Hf2ZrAu3Ag3Zn3 (space group Imm2) / r2SCAN+D3(BJ)-ATM (remark: doubtful: it includes the strain energy of another functional's geometry) / energy of mixing from HfAuAgZn and ZrAuAgZn in the F-43m structure -0.416 meV/atom